| Crystal | Symmetry | Functional | V/N [Å³ per atom] |
|---|---|---|---|
| CsTlTiO3 | Cmcm | r2SCAN | 20.2 |